Simulation summary

Crystal  Case  Functional  Remark  Result
a-SiO2 terminated by OH at an areal density of 4.1 nm⁻²  band of the torsion of OH bonded to Si (one mode per cell) at the reacting site before the step O-SiHCl2* + H2O → O-SiHCl(OH)* + HCl (earlier: SiHCl3 binds at O-H and loses Cl as HCl), 1.5 nm² cell  r2SCAN+rVV10  not checked against measurements; one small patch, and a learned potential made the glass; less sure, as it couples to atoms that were held  infrared intensity (per cell, field normal to the surface) 8.8 km/mol
GaCl3 adsorbed on OH-terminated amorphous HfO2 (6.7 OH nm⁻²)  coverage 0.84 per nm², intact  r2SCAN+rVV10  one small patch, and a learned potential made the glass; a bond of the surface opens  net Bader charge on the adsorbate -0.15 e; vacuum level shift on adsorption 0.65 eV
InGaZnO4 in the amorphous phase  O atom (bonded to 1 In, 1 Ga and 1 Zn; to 1 In, 1 Ga and 2 Zn without the defect; 3.01 Å from the defect) at interstitial H (charge -1; as H on metal; nearest metals Ga at 1.6 Å, Zn at 1.8 Å, Zn at 2.9 Å, Zn at 3.2 Å and Zn at 3.3 Å)  r²SCAN  such values missed their lab check; a learned potential made the glass; the structure isn't a minimum in HSE06; usually not the lowest form at this charge  quadrupole coupling C_Q of ¹⁷O 5.45 MHz; field-gradient asymmetry η 0.23
Si(100)-2×1:Cl, with a single Cl on every dimer atom  inhibitor layer of aniline (bound by aniline + Cl* → C6H6N* + HCl), 1.18 nm² cell  rev-vdW-DF2//r2SCAN+rVV10  r2SCAN+rVV10 missed its lab check on layers' densities and losses; this layer may not form  saturation coverage (until sites run out or further molecules gain over 0.5 eV less than the first) 3.4 molecules per nm²
bare Ru(0001) slab  surface Ru atom (bonded to H and 9 Ru, and to C of the adsorbate; 0.1 Å above the adsorbate-free surface's top heavy atom; one of 2 alike) beside the adsorbed product of the step Me* → CH2* + H* (earlier: Me is adsorbed alone), coverage 0.99 per nm²  r2SCAN on r2SCAN+rVV10 geometries  the product may have lower forms  Bader charge of Ru (ground state) 0.17 e; Bader charge of Ru (with the core hole, counting its charge) -0.15 e
gaseous Ru(dmbd)(CO)3  name: tricarbonyl(2,3-dimethylbutadiene)ruthenium  B2GP-PLYP-D3(BJ)//ωB97X-D3(BJ)  not checked against measurements  vertical ionization energy 8.33 eV; adiabatic ionization energy 7.66 eV; adiabatic electron affinity (the anion is rearranged) 0.37 eV; anion vertical detachment energy (the anion is rearranged) 2.20 eV